Computed values

Crystal & System & Functional & Remark & Energy of the proposed path's top relative to the gas-phase reactant [eV] & Energy of the proposed path's top less that on the clean surface, both relative to the gas [eV] \\
\hline
surface reaction MoO₂Cl₂_ads → MoO₂Cl_ads + Cl_ads on Mo(110) with 10.7 × 10¹⁴ cm⁻² of preadsorbed O & 1.12 nm² surface supercell & RPBE//rev-vdW-DF2 & the layer has a lower arrangement that the search missed; the barrier may be far too high, as the path may not begin at the reactant's lowest pose; the layer rearranges into a higher form than its reference, and a lower one may exist; no saddle was found on the path & 0.61 & 3.01 \\